According to ωB97M-V//r2SCAN+rVV10, the reaction Hf(acac)3* + F* + Sn(acac)2(g) → Hf(acac)4* + SnF(acac)(g) at a top Hf atom (originally bonded to 5 F and 1 O) on amorphous HfO2 with 6.7 F per nm² (1.19 nm² cell) (remark: not checked against measurements; a state may be metastable; crowded by its periodic images; one patch of a glass that a learned potential made; the surface is metastable, as it has a lower form) has a ligand uptake energy (negative = exothermic) of -0.10 eV.

At the DFT-LDA level, layer-ordered wurtzite ZnO with Mg on 50% of cation sites, all in every second (0001) cation layer (stress-free, Zn24Mg24O48 cell) (remark: not checked against measurements) shows a piezoelectrically stiffened longitudinal sound velocity along the c axis of 7.03 km s⁻¹.

At the r2SCAN-D4//ωB97X-D3(BJ) level, the gas-phase electron-impact dissociative ionization e + InBrI → InBr⁺ + I + 2e (remark: not checked against measurements) shows a 0 K thermochemical threshold energy of 10.25 eV.

According to transition-state theory on r2SCAN+rVV10, the reaction Ru(CO)3(dmbd·H)* + H2 → RuH(CO)3* + dmbd·H2 on amorphous Ta2O5 with 4.7 OH per nm², carrying the product of O-H* + Ru(dmbd)(CO)3 → O-Ru(CO)3(dmbd·H)* (1.27 nm² cell, gas at 10 Pa) (remark: not checked against measurements; a higher saddle may lie on the way; one patch of a glass that a learned potential made; the precursor's own reaction is doubtful; the slab has a lower form) has a log10 of the site-normalised net rate (s⁻¹) at 150 °C, parallel reactions not considered of -5.1, a log10 of the site-normalised net rate (s⁻¹) at 250 °C, parallel reactions not considered of -3.6, a log10 of the site-normalised net rate (s⁻¹) at 350 °C, parallel reactions not considered of -2.5 and a log10 of the site-normalised net rate (s⁻¹) at 450 °C, parallel reactions not considered of -1.7.

At the r2SCAN+rVV10 level, Ti-site co-substituted SrTiO3 perovskite (1 Y + 1 Nb, 8-f.u. cell) (lowest arrangement found, stress-free, space group P1, pseudocubic axes a ≤ b ≤ c) (remark: this method missed its lab check; the cell is polar, so this may be a frozen ferroelectric's response; omits the quantum motion that keeps real SrTiO3 non-polar) shows a frequency of the a-polarised soft phonon of 159 cm-1, a frequency of the soft mode polarized along b of 201 cm-1, a frequency of the soft mode polarized along c of 218 cm-1, a Δε_soft/ε_ion along a of 0.18, a proportion of the ionic dielectric response along b arising from the soft phonon of 0.25 and a Δε_soft/ε_ion along c of 0.11.

At the HSE06 on r2SCAN geometries level, an O atom (bonded to 2 In and 1 Zn at 1.92 to 2.12 Å) in amorphous InGaZnO_x (In/Ga/Zn molar ratio 5/1/6) (defect-free, quenched sample 3) (remark: such values missed their lab check; a learned potential made the glass) shows a C_Q(¹⁷O) of -5.84 MHz.

At the B2GP-PLYP-D3(BJ)//ωB97X-D3(BJ) level, the fragmentation of an isolated Sc(SH)3 molecule into Sc(SH)2⁻ and SH upon electron attachment (remark: not checked against measurements) shows a 0 K thermochemical threshold energy of 2.56 eV.

According to r2SCAN+rVV10, the band of the O-H stretch of weakly hydrogen-bonded OH bonded to Si (the higher in wavenumber of 2 such; 4 modes per cell) at the reacting site after the step O-H* + MoOCl4 → O-MoOCl3* + HCl on α-cristobalite SiO2(101) with 4.9 single silanols per nm² (1.6 nm² cell) (remark: such values missed their lab check in r2SCAN+rVV10; the product may have lower forms) has an ω_harm (lowest mode of the band) of 3728 cm-1, an ω_harm (highest mode of the band) of 3792 cm-1, a harmonic wavenumber for polarization perpendicular to the surface of 3777 cm-1 and a harmonic frequency for in-plane polarization of 3746 cm-1.

According to HSE06 on r2SCAN geometries, an O atom (bonded to 2 In and 1 Ga; 2.60 Å from the defect) at an O vacancy (charge +2; the missing O was bonded to 3 In and 1 Zn; nearest metals In at 2.1 Å, Zn at 2.2 Å, In at 2.4 Å, In at 2.9 Å and Ga at 3.0 Å) in InGaZnO4 (amorphous) (remark: such values missed their lab check; a learned potential made the glass) has a C_Q(¹⁷O) of 6.50 MHz.

According to r²SCAN, a Ga atom (bonded to 5 O; 3.30 Å from the defect) at an O vacancy (charge 0; the missing O was bonded to 2 In and 1 Ga; nearest metals In at 1.7 Å, In at 1.7 Å, Ga at 2.6 Å, Ga at 3.1 Å and Ga at 3.3 Å) in amorphous indium gallium oxide with an atomic In:Ga ratio of 2:1 (remark: not checked against measurements; a learned potential made the glass; it may ionize in a larger cell; with the core hole its sign may differ) has an initial-state Ga 1s core-level binding energy shift relative to the Ga average in the defect-free film of -0.08 eV and a Ga 1s binding energy shift in the initial-state approximation, relative to the same atom without the defect of -0.07 eV.

According to r²SCAN, aluminum and yttrium co-doped monoclinic ZrO2 (P21/c) on 3.12% and 3.12% of cation sites respectively, with 1.56% of O sites vacant for charge compensation (stress-free, one quasi-random Zr30AlYO63 cell) has a one third of the trace of the static dielectric tensor at fixed strain of 20.0, a minimum principal value of the static relative permittivity tensor at fixed strain of 17.1, a median principal value of the static relative permittivity tensor, constant strain of 21.0 and a largest principal static dielectric constant at fixed strain of 22.0.

According to HSE, a Ni_Ge center in α-GeSe (Pnma) (with the pure elements as reservoirs) (remark: a hybrid suits this metal reservoir poorly; not checked against measurements) has a midgap formation energy of -0.13 eV, a defect charge state q (E_F at midgap) of -1 e, a formation energy at the VBM for charge state 0 of -0.06 eV and a formation energy at the VBM for charge state -1 of 0.55 eV.